Computed values

Compound, Symmetry, Theory, Remark, Result
FeInF6, R-3, MACE-MPA-0 (machine-learned potential), not the ground state, polycrystalline shear modulus in the Voigt-Reuss-Hill approximation 30.31 GPa; Young's modulus (Voigt–Reuss–Hill average) 62.49 GPa; elastic modulus C11 54.57 GPa; elastic modulus C12 -17.39 GPa; elastic modulus C13 17.92 GPa; elastic modulus C33 86.16 GPa
Ag2CdGeTe4, "I-42m, #121", LDA, -, polycrystalline shear modulus in the Voigt-Reuss-Hill approximation 12.86 GPa; Young's modulus (Voigt–Reuss–Hill average) 35.65 GPa; elastic modulus C11 62.47 GPa; elastic modulus C12 46.56 GPa; elastic modulus C13 46.99 GPa; elastic modulus C33 61.29 GPa
GaAlNAs, P2221, PET-OMat-S (machine-learned potential), -, "polycrystalline shear modulus in the Voigt-Reuss-Hill approximation 53.93 GPa; Young's modulus (Voigt–Reuss–Hill average) 136.1 GPa; Poisson's ratio from the Hill-averaged bulk and shear moduli 0.262; empirical Vickers hardness estimate 8.143 GPa; speed of sound (longitudinal, polycrystalline) 5.997 km/s; speed of sound (shear waves, polycrystal) 3.408 km/s"
CsZnAs, P-6m2, PET-OMat-S+D3(BJ) (machine-learned potential), -, polycrystalline shear modulus in the Voigt-Reuss-Hill approximation 19.09 GPa; Young's modulus (Voigt–Reuss–Hill average) 47.71 GPa; elastic modulus C11 80.24 GPa; elastic modulus C12 28.23 GPa; elastic modulus C13 9.65 GPa; elastic modulus C33 46.71 GPa
AuO4Sb, "C2/c, #15", PET-OMAD-S (machine-learned potential), -, "polycrystalline shear modulus in the Voigt-Reuss-Hill approximation 26.27 GPa; Young's modulus (Voigt–Reuss–Hill average) 65.84 GPa; Poisson's ratio from the Hill-averaged bulk and shear moduli 0.253; speed of sound (longitudinal, polycrystalline) 3.526 km/s; speed of sound (shear waves, polycrystal) 2.026 km/s; ΘD (elastic) 262.9 K"
MnSb2, "I4/mcm, #140", MACE-MPA-0 (machine-learned potential), -, polycrystalline shear modulus in the Voigt-Reuss-Hill approximation 25.89 GPa; Young's modulus (Voigt–Reuss–Hill average) 66.23 GPa; elastic modulus C11 95.37 GPa; elastic modulus C12 29.77 GPa; elastic modulus C13 28.06 GPa; elastic modulus C33 87.20 GPa
Au4HfMg2ScSr2, "C222, #21", PET-OMat-S (machine-learned potential), -, "polycrystalline shear modulus in the Voigt-Reuss-Hill approximation 16.82 GPa; Young's modulus (Voigt–Reuss–Hill average) 45.94 GPa; Poisson's ratio from the Hill-averaged bulk and shear moduli 0.365; speed of sound (longitudinal, polycrystalline) 3.100 km/s; speed of sound (shear waves, polycrystal) 1.427 km/s; ΘD (elastic) 164.1 K"
Cs4SSe, R-3m, GGA-PBEsol, -, polycrystalline shear modulus in the Voigt-Reuss-Hill approximation 5.78 GPa; Young's modulus (Voigt–Reuss–Hill average) 15.32 GPa; elastic modulus C11 21.77 GPa; elastic modulus C12 10.58 GPa; elastic modulus C13 11.52 GPa